Computed values

| formula | space group | system | theory | remark | result |
|---|---|---|---|---|---|
| amorphous SiO2 with 4.1 OH per nm² | - | band of the Si-O stretch of OH bonded to Si (one mode per cell) at the reacting site after the step O-H* + SiPh(OMe)3 → O-SiPh(OMe)2* + MeOH, 1.5 nm² cell | r2SCAN+rVV10 | such values missed their lab check in r2SCAN+rVV10; one small patch, and a learned potential made the glass; the product may have lower forms | harmonic wavenumber 967 cm-1; harmonic wavenumber with D in place of H 979 cm-1 |
| bilayer of GaSe-type GaInS2 (S-In-Ga-S from the bottom) on SnSe2 in AbC BaaB stacking | - | stacking listed bottom to top, anions in uppercase, layers strained to a common in-plane lattice constant | r2SCAN+rVV10 | not checked against measurements | valence band maximum relative to the vacuum above (at 0.24 of the way from Γ to M) -5.882 eV; share of the valence band maximum on layer 1 from the bottom 100 %; share of the valence band maximum on layer 2 from the bottom 0.00 %; conduction band minimum relative to the vacuum above (at M) -4.884 eV; share of the conduction band minimum on layer 1 from the bottom 98 %; share of the conduction band minimum on layer 2 from the bottom 2 % |
| gaseous Cr(CO)4(NCMe)⁻ | - | doublet, rearranged, anion of: (acetonitrile)tetracarbonylchromium | ωB97X-D3(BJ) | - | zero-point energy 2.185 eV |
| beta-Ga₂O₃ | C2/m | complex formed by an iron atom occupying a gallium lattice site and a hafnium atom occupying a gallium lattice site (FeGa–HfGa), charge +1, spin 5/2, on the Ga site with 6 O at a mean 2.00 Å and the Ga site with 6 O at a mean 2.00 Å, about C1 symmetry, nucleus: O with 2 Ga at 1.84 Å and 1 Fe at 1.96 Å, 1.96 Å from the atom with the most spin | DD-PBE0 on HSE06 geometries | - | isotropic ¹⁷O hyperfine coupling a -15.6 MHz; axial ¹⁷O hyperfine coupling b (A∥ = a + 2b) -1.85 MHz; quadrupole coupling eQVzz/h of ¹⁷O 5.99 MHz; net spin on the atom (in its Voronoi cell) 0.110 electrons |
| Ni_n (n = 2) on O-precovered Mo(110) (½ ML O in threefold hollows, 2×1 periodicity) | - | minimum-energy geometry found, adsorbate–surface reaction allowed | r2SCAN+rVV10 | this method missed its lab check; it reacts with the surface, and a lower structure may well be missing | binding energy per atom against isolated adatoms (positive if bound) 0.16 eV; energy per atom relative to the bulk metal 1.07 eV; binding energy per atom against free atoms (positive if bound) 3.78 eV |
| CaF₂ | Fm-3m | complex formed by a sodium atom occupying a calcium lattice site and interstitial hydrogen (Na_{Ca}–Hᵢ), lowest-energy configuration for each charge state | DD-r2SCAN | not checked against measurements | relaxation volume (charge 0) 3.6 Å³; slope of the formation energy with tensile biaxial strain in the (001) plane (charge 0, minimum over orientations) -69 meV/%; slope of the formation energy with tensile biaxial strain in the (001) plane (charge 0, maximum over orientations) -11 meV/%; slope of the formation energy with tensile strain under uniaxial stress along [110] (charge 0, minimum over orientations) -48 meV/%; slope of the formation energy with tensile strain under uniaxial stress along [110] (charge 0, maximum over orientations) 10 meV/% |
| surface reaction CCHCHCCHC* → CHCHCCHC* + C* on tetragonal MoSi₂(110) with a mixed molybdenum/silicon termination | - | - | rev-vdW-DF2 | this method missed its lab check; the barrier may be too low, as DFT didn't follow the whole path | activation barrier from the adsorbed reactant 1.53 eV |
| a free-standing (101) film of 4 cation layers cut from anatase (I41/amd) TiO2 | - | 2×1 cell, with 1 × (3 O replaced by 2 N) on each face per 39 Å² cell | r2SCAN on r2SCAN+rVV10 geometries | not checked against measurements; these methods wrongly put other TiO2 phases below rutile | energy relative to the bulk rutile (P42/mnm) phase and free NH3 and H2O at 0 K 789.6 meV per cation; energy of the crystal that it was cut from relative to the bulk rutile (P42/mnm) phase -42.5 meV per cation |
| Ti–O bond cleavage in TiF₃-OTi(OH)₃ (a cluster model of TiO₂) by HF₂⁻ in aqueous solution | - | 3 further explicit waters, etchant at 1 mol/L, a second alternative to the lowest path found, a path on which the metal first binds the new group | LC-ωPBE-D3(BJ)/SMD//B3LYP-D4 | this method missed its lab check; the metal has fewer neighbors than in many solids, so may react far more easily than its film; the metal may hold too few waters; ωB97M-V's barriers on metals are below measured ones; forms with a further bridge, which can be much lower, were left out | Gibbs energy barrier at 25 °C (largest rise from the reactants or any minimum reached first) 67.4 kJ/mol |
| rhombohedral LaAlO₃ | R-3c | interstitial tungsten (Wᵢ) | DD-RSH-CAM | a lower state may be missing; the guest may have taken a host atom's site; this method missed its lab check | highest stable charge 6 e |
| the gas-phase oxidative addition Ru(cod)(CO)2 + HCl → RuH(cod)Cl(CO)2 | - | cod: 1,5-cyclooctadiene | PW6B95-D3(BJ)//ωB97X-D3(BJ) | the same calculation in ωB97M-V missed its lab check on transition metals' reaction enthalpies | reaction enthalpy at 298 K -131.1 kJ/mol |
| shorted wurtzite-Al₀.₆₇Sc₀.₃₃N (0001) capacitor with Pt(111) as the lower and Pd(111) as the upper electrode | - | 8 cation planes thick, ordered alloy with zigzag chains of the rarer cation, fcc Pt and fcc Pd strained to fit the film, abrupt single-domain model, polarized toward the top interface | r2SCAN+rVV10 | not checked against measurements | out-of-plane electric field in the film (negative if it opposes the polarization) -0.1 MV/cm |
| amorphous phase of In-Ga-Zn-O with 2:3:1 cation stoichiometry | - | In atom (neighbours O at 2.07, 2.19, 2.24, 2.29, 2.48 and 2.63 Å; H at 1.91 Å; nearest metal Ga at 3.20 Å; 1.91 Å from the defect) at an O vacancy holding one H (charge +1; as H on metal; the missing O was bonded to 3 In and 1 Ga; nearest metals In at 2.3 Å, In at 2.4 Å, Ga at 2.4 Å, In at 2.5 Å and Ga at 2.8 Å) | r²SCAN | such values missed their lab check, which had only other elements; a learned potential made the glass; the sign means little, as η is near 1 | quadrupole coupling C_Q of ¹¹⁵In -208 MHz; field-gradient asymmetry η 0.93 |
| gas-phase ligand exchange NbCp(CO)4 + AlCl3 → NbCl(CO)4 + AlCpCl2 | - | - | PBE0-D3(BJ)//ωB97X-D3(BJ) | not checked against measurements; one step's saddle wasn't found in DFT | transition-state enthalpy at 298 K (relative to the separated reactants, singlet path, step 1 of 2) 43.8 kJ/mol |
| Si₀.₅Ge₀.₅(100)-p(2×2) buckled-dimer surface, no adsorbates | - | etch step CHF3(g) → CHF2 (on 1 Ge) + F (on 1 Si) (CHF3 breaking its C-F bond), supercell cross-section 1.22 nm² | transition-state theory on HSE06-D3(BJ)//r2SCAN+rVV10 | not checked against measurements; one random arrangement of the alloy | log10 of the rate of crossing the barrier in s⁻¹ (from the gas at 1 Torr, per free site, 25 °C) -8.4; log10 of the rate of crossing the barrier in s⁻¹ (from the gas at 1 Torr, per free site, 250 °C) -4.0; log10 of the rate of crossing the barrier in s⁻¹ (from the gas at 1 Torr, per free site, 600 °C) -1.4; log10 of the rate constant of crossing the barrier in s⁻¹ (from the adsorbed state, 25 °C) -1.4; log10 of the rate constant of crossing the barrier in s⁻¹ (from the adsorbed state, 250 °C) 4.2 |
| wurtzite GaN | P6₃mc | complex formed by a cadmium atom occupying a gallium lattice site and a cadmium atom occupying a gallium lattice site (CdGa–CdGa), charge -1, spin 1/2, about Cs symmetry, nucleus: Cd with 4 N at 2.15 to 2.19 Å, part of the defect, 2.19 Å from the atom with the most spin, the lower in isotropic coupling's size of 2 such | HSE | the isotropic part lacks core polarization | isotropic ¹¹¹Cd hyperfine coupling a 249 MHz; axial ¹¹¹Cd hyperfine coupling b (A∥ = a + 2b) -27.3 MHz |